Computed values

Q: What does r2SCAN+rVV10 give for an F atom (bonded to Ta; one of 3 alike) of intact adsorbed TaF5 on bare CoSi2(111), ending in a Si-Co-Si trilayer (coverage 0.91 per nm²) (remark: partly dissociated, with a bond stretched by over 18%)?
A: The bond distance R(F–Ta) is 1.85 Å and the perpendicular height above the outermost heavy atom of the adsorbate-free substrate is 2.7 Å.